formula, system, functional, remark, "polar cation–anion offset (out of plane, cation plane no. 2) [Å]", "polar cation–anion offset (out of plane, cation plane no. 3) [Å]", "polar cation–anion offset (out of plane, cation plane no. 4) [Å]", "polar cation–anion offset (out of plane, cation plane no. 5) [Å]", "polar cation–anion offset (out of plane, cation plane no. 6) [Å]", "polar cation–anion offset (out of plane, cation plane no. 7) [Å]"
ferroelectric Pca2_1 Hf₀.₅Zr₀.₅O₂(001) film sandwiched between W(110) electrodes under short-circuit conditions, "8 cation planes thick, ordered alloy, bcc W strained to fit the film, single domain, polarization counted from cubic fluorite, with Ga in place of all the outermost cations and 1/2 O removed for each outermost cation at its top interface, polarized away from the top interface, planes counted from the interface that the polarization points away from", r²SCAN+rVV10, not checked against measurements; an interface reacted, 0.28, 0.24, 0.25, 0.26, 0.26, 0.26